HSE06 on r2SCAN geometries gives an O atom (bonded to 1 In, 1 Ga and 1 Zn; 3.79 Å from the defect) at interstitial H (charge +1; as a hydroxyl; nearest metals Ga at 2.3 Å, Ga at 2.7 Å, Zn at 2.7 Å, In at 2.8 Å and Zn at 3.0 Å) in amorphous InGaZnO<sub>4</sub> quenched at 270 K/ps (remark: such values missed their lab check; a learned potential made the glass) a quadrupole coupling C_Q of ¹⁷O of 4.11 MHz.